Simulation summary

[DFT-r2SCAN] Zr2Ti5NiSi8 in Pm, neutral vacant Si site (VSi) (site 1 of 8), simulation box of 32 atoms: average outward breathing displacement of the defect's nearest neighbours = 0.129 Å, maximum host-atom displacement Δr_max = 1.001 Å
[AM05] MgPt5Pd2 in C2/m, substitutional Ag impurity at the Pd site (AgPd), 1 of 8 replaced: density of states N(E) averaged over approximately E_F ± 0.4 eV = 0.948 states/eV per atom
[r²SCAN+SOC] V4ZnGeC2 in P-6m2, substitutional B impurity at the C site (B_C), 1 of 8 replaced: density of states N(E) averaged over approximately E_F ± 0.4 eV = 0.632 states/eV per atom
[DFT-PBEsol] Mn2Ni5Si in Pbam, neutral vacant Mn site (VMn), simulation box of 32 atoms: average outward breathing displacement of the defect's nearest neighbours = -0.040 Å, maximum host-atom displacement Δr_max = 0.093 Å
[BEEF-vdW] La3Au2Si4 in C2/m, (010) slab, 8.5-Å-thick slab: work function φ = 3.7 eV
[LDA (VWN)] bismuth(III) telluride in Pnma: theoretical E_g^dir = 0.478 eV; vs experiment: Bi2Te3 (R-3m): smallest direct gap = 0.18 eV
[DFT-r2SCAN] Ru4Co in R-3m, (0001) slab, 10.6-Å-thick slab (remark: doubtful): surface energy σ = 2.5 J m⁻²
[DFT-r2SCAN] ZrCu7Al5 in C2, neutral vacant Al site (VAl) (next to 6 Al, 7 Cu and 1 Zr), simulation box of 26 atoms: average outward breathing displacement of the defect's nearest neighbours = -0.006 Å, maximum host-atom displacement Δr_max = 0.116 Å
[DFT-PBEsol] TiMnCu4Ga2 in P4/mmm, W substituting for Ti, 1 in 4: substitutional energy = 2.3 eV
[HISS] ScBi2SbSe6, substitutional P impurity at the Se site (PSe) (site 2 of 6) in a sheet, 1 of 24 replaced (remark: doubtful): electron affinity (EA) = 6.2 eV
[MS-PBEl] molybdenum oxytrichloride in C2: maximum atom-resolved spin moment = 0.804 μ_B
[PBE0-1/3] YHBrI in P-6m2, substitutional Hf impurity at the Y site (HfY) (site 2 of 2), 1 of 8 replaced (remark: doubtful): net spin magnetization integrated over the cell = 0.500 μ_B, maximum atom-resolved spin moment = 0.212 μ_B